Ni by GGA-PBE -> density of states within about 0.2 eV of the Fermi energy 1.700 states/eV per atom, average Fermi velocity 2.770 10⁵ m/s, DOS spin polarization near E_F -79.84 %, Voigt–Reuss–Hill shear modulus 93.19 GPa, isotropic Young's modulus in the Voigt–Reuss–Hill (VRH) scheme 241.2 GPa, C11 273.0 GPa [experimental value: shear modulus = 80 GPa, Young's modulus = 214 GPa (fcc), C11 = 251 GPa (298 K)]
Ta2O4Se (C2/m), at 6 GPa by GGA-PBEsol -> density of states within about 0.2 eV of the Fermi energy 0.213 states/eV per atom
Pb2Si3C3Sn2 (R3m), on the lattice of Ge2Si3C3Sn2 by rev-vdW-DF2 -> density of states within about 0.2 eV of the Fermi energy 0.315 states/eV per atom
V3Fe3Co2 (P-4m2, No. 115) by GGA-PBEsol -> density of states within about 0.2 eV of the Fermi energy 0.884 states/eV per atom, DOS spin polarization near E_F 6.45 %, max. atomic spin moment m_s 2.265 μ_B
LiAs (P4/mmm, No. 123) by LAK -> density of states within about 0.2 eV of the Fermi energy 0.222 states/eV per atom, orientationally averaged unscreened plasma frequency 9.191 eV, basal-plane Drude plasma energy ħω_p 10.90 eV, c-axis unscreened plasma energy 3.998 eV, directionally averaged resistivity–mean free path product 9.270 10⁻¹⁶ Ω m², resistivity–mean free path product in the basal plane 6.884 10⁻¹⁶ Ω m²
Cd2SSe (P4/mmm) by vdW-DF-C09 (remark: doubtful) -> density of states within about 0.2 eV of the Fermi energy 0.106 states/eV per atom
MnSnSe3 (R3, No. 146), -2% uniaxial strain along [0001] by GGA-PBEsol -> density of states within about 0.2 eV of the Fermi energy 0.407 states/eV per atom, DOS spin polarization near E_F 12.68 %, max. atomic spin moment m_s 3.828 μ_B
LiNiGa2 (Fm-3m, No. 225) by GGA-PBEsol -> density of states within about 0.2 eV of the Fermi energy 0.242 states/eV per atom, average Fermi velocity 9.721 10⁵ m/s
HFeO2 (Pmn2_1, No. 31), +2.25% shear strain between [100] and [001] by DFT-LDA -> density of states within about 0.2 eV of the Fermi energy 0.516 states/eV per atom, DOS spin polarization near E_F -99.39 %, max. atomic spin moment m_s 0.909 μ_B, strain-induced change in total energy 1.437 meV atom⁻¹, σ_shear 2.826 GPa [experimental value: unstrained HFeO2 (α (goethite), Pnma): ordered moment = 4 μB (for Fe)]
hexagonal MoP, -2% biaxial strain in the (10-10) plane by vdW-DF-cx -> density of states within about 0.2 eV of the Fermi energy 0.393 states/eV per atom, average Fermi velocity 6.193 10⁵ m/s, strain-induced change in total energy 17.82 meV atom⁻¹, average in-plane normal stress (+ tensile, − compressive) -9.954 GPa
Hf2ZrMoN4 (P3m1, No. 156) by GGA-PBE -> density of states within about 0.2 eV of the Fermi energy 0.386 states/eV per atom
KLaSnNbO6 (F-43m, No. 216), at 2.5 GPa by optB88-vdW -> density of states within about 0.2 eV of the Fermi energy 0.589 states/eV per atom